First-principles data

When a free-standing 0.63 nm thick (110) film of RuAl in Pm-3m (3 atomic layers, with 7.9 F atoms/nm² adsorbed in an ordered layer on the top face, 300 K, current along [001], by projection on atomic spheres) is calculated with DFT (r2SCAN), the G_ads/G_total (ballistic, adsorbed F) is 1.0 %, the fraction of the ballistic conductance carried by layer 1 from the top (Al/Ru) is 30.5 %, the fraction of the ballistic conductance carried by layer 2 from the top (Al/Ru) is 35.0 % and the fraction of the ballistic conductance carried by layer 3 from the top (Al/Ru) is 33.5 %.